Computed values

Q: What does DD-PBE0 on HSE06 geometries give for the Zn–Cr complex (Zn_Si–Cr_i) in diamond cubic silicon [Fd-3m] (charge 0, spin 2, about Cs symmetry, nucleus: Si with 3 Si at 2.34 to 2.36 Å, 1 Zn at 2.53 Å and 1 Cr at 2.61 Å, 2.61 Å from the atom with the most spin, mean of 2 alike)?
A: The spin density integrated over the atom's Voronoi cell is -0.016 electrons.

Q: What does DD-PBE0 on HSE06 geometries give for Sn on Hf's site in HfSiO4 [I41/amd] (charge -1, spin 1/2, about D2d symmetry, nucleus: Hf with 8 O at 2.08 to 2.27 Å, 6.59 Å from the atom with the most spin, mean of 4 alike) (remark: this charge is never the stable one)?
A: The spin density integrated over the atom's Voronoi cell is 0.001 electrons.

Task: estimate the DD-PBE0 on HSE06 geometries result for a Pd dopant on a Sn site (PdSn) in rutile tin dioxide (charge -1, spin 1/2, about C2h symmetry, nucleus: Sn with 6 O at 2.05 to 2.08 Å, 3.69 Å from the atom with the most spin, mean of 4 alike).
Answer: spin density integrated over the atom's Voronoi cell 0.001 electrons

Q: What does DD-PBE0 on HSE06 geometries give for Nb on Hf's site next to Zr on Hf's site in monoclinic HfO2 [P21/c] (charge -1, spin 1, about C1 symmetry, nucleus: Hf with 7 O at 2.06 to 2.25 Å, 3.39 Å from the atom with the most spin)?
A: The spin density integrated over the atom's Voronoi cell is 0.007 electrons.

Q: What does HSE06 hybrid DFT give for an Ir interstitial defect (Ir_i) in 4H-silicon carbide (4H polytype, charge 0, spin 1/2, about C1 symmetry, nucleus: Ir with 3 C at 1.93 to 2.15 Å and 5 Si at 2.14 to 2.60 Å, part of the defect, 1.93 Å from the atom with the most spin)?
A: The spin density integrated over the atom's Voronoi cell is 0.257 electrons, the s-projected spin magnetization within the atom's PAW sphere is 0.011 electrons, the l = 1 component of the spin population in the atom's PAW sphere is 0.005 electrons, the d contribution to the site's PAW-sphere spin magnetisation is 0.247 electrons and the f-electron spin density integrated over the atomic PAW sphere is 0.001 electrons.

Q: What does PBEsol on HSE06 geometries give for the F–O complex (F_i–O_i) in zinc-blende Si0.5Ge0.5 [F-43m] (an ordered alloy, charge 0, spin 1/2, about Cs symmetry, nucleus: Ge with 3 Si at 2.38 to 2.40 Å and 1 O at 2.61 Å, with the most spin) (remark: this charge is never the stable one; sensitive to the k-mesh)?
A: The spin density integrated over the atom's Voronoi cell is 0.214 electrons.

Task: estimate the r2SCAN on HSE06 geometries result for Te on As's site next to a vacancy of Ga in zinc-blende GaAs [F-43m] (charge -1, spin 1/2, about Cs symmetry, nucleus: Ga with 4 As at 2.45 to 2.48 Å, 2.45 Å from the atom with the most spin, mean of 2 alike) (remark: sensitive to the k-mesh).
Answer: spin density integrated over the atom's Voronoi cell 0.016 electrons

Task: estimate the PBEsol on HSE06 geometries result for the Al–H complex (Al_Zr–H_i) in baddeleyite (zirconium dioxide) (charge -1, spin 1/2, about C1 symmetry, nucleus: Zr with 7 O at 2.08 to 2.25 Å, 3.31 Å from the atom with the most spin) (remark: this charge is never the stable one).
Answer: spin density integrated over the atom's Voronoi cell 0.116 electrons

Q: What does DD-PBE0 on HSE06 geometries give for the Al–N complex (AlZr–NO) in ordered Hf0.5Zr0.5O2 [Pc] (polar orthorhombic phase, Hf and Zr in alternate (001) planes, charge +1, spin 1/2, on the O site with 1 Hf and 2 Zr at a mean 2.11 Å, about C1 symmetry, nucleus: Hf with 7 O at 2.05 to 2.27 Å, 3.06 Å from the atom with the most spin)?
A: The spin density integrated over the atom's Voronoi cell is 0.009 electrons.

Q: What does DD-PBE0 on HSE06 geometries give for Si on Ga's site next to a vacancy of Ga in zinc-blende GaP [F-43m] (charge -1, spin 1/2, about C1 symmetry, nucleus: P with 3 Ga at 2.35 Å, with the most spin)?
A: The spin density integrated over the atom's Voronoi cell is 0.543 electrons.

Q: What does HSE06 hybrid DFT give for the C–Ca complex (CN–CaAl) in wurtzite aluminum nitride (charge -1, spin 1/2, about C3v symmetry, nucleus: Al with 4 N at 1.87 to 1.89 Å, 4.16 Å from the atom with the most spin, mean of 6 alike)?
A: The spin density integrated over the atom's Voronoi cell is 0.002 electrons, the l = 1 component of the spin population in the atom's PAW sphere is 0.001 electrons and the d contribution to the site's PAW-sphere spin magnetisation is 0.001 electrons.

Task: estimate the r2SCAN on HSE06 geometries result for Y on La's site next to interstitial O in hexagonal La2O3 [P-3m1] (charge -1, spin 1/2, about Cs symmetry, nucleus: La with 7 O at 2.38 to 2.84 Å, 3.55 Å from the atom with the most spin, mean of 2 alike) (remark: this charge is never the stable one).
Answer: spin density integrated over the atom's Voronoi cell -0.003 electrons

Q: What does PBEsol on HSE06 geometries give for the Hf–vacancy complex (HfSi–VN) in beta-silicon nitride (charge -2, spin 1/2, on the N site with 3 Si at a mean 1.74 Å, about Cs symmetry, nucleus: Si with 4 N at 1.68 to 1.75 Å, 3.29 Å from the atom with the most spin)?
A: The spin density integrated over the atom's Voronoi cell is 0.008 electrons.

Q: What does r2SCAN on HSE06 geometries give for the Hf–Cu complex (Hf_Si–Cu_i) in quartz (silica) [P3_221] (charge +2, spin 1/2, about C1 symmetry, nucleus: Si with 4 O at 1.57 to 1.68 Å, 2.77 Å from the atom with the most spin)?
A: The spin density integrated over the atom's Voronoi cell is -0.001 electrons.

Q: What does r2SCAN on HSE06 geometries give for Ge on C's site next to O on C's site in C [Fd-3m] (charge +1, spin 1/2, about Cs symmetry, nucleus: C with 4 C at 1.53 to 1.54 Å, 3.7 Å from the atom with the most spin, mean of 2 alike)?
A: The spin density integrated over the atom's Voronoi cell is 0.011 electrons.